Computed values

TASK run on interstitial oxygen near the interface between amorphous Al2O3 and the underlying amorphous InGaZnO4, 5.0 Å from interface 2 in a-Al2O3, coordinated by 2 Al and 1 O in the 0 charge state and by 3 Al in the -2 charge state (remark: one site in one model; a metastable level in HSE06; not converged with the cell's size; the same calculation in HSE06 missed its lab check) finished: 0/-1 CTL referenced to the VBM of amorphous InGaZnO4 = 1.01 eV, -1/-2 CTL referenced to the VBM of amorphous InGaZnO4 = 1.00 eV
DFT-r2SCAN run on oxygen vacancy with incorporated nitrogen near the interface between amorphous SiO2 and the amorphous InGaZnO4 beneath it, in the amorphous InGaZnO4, 6.4 Å away from interface 1 (remark: one site in one model; one charge is only metastable; the glass itself may hold the carrier; includes a wider rearrangement of the stack; an unsure charge correction; the same calculation in HSE06 missed its lab check) finished: +4/+3 CTL referenced to the VBM of amorphous InGaZnO4 = 1.56 eV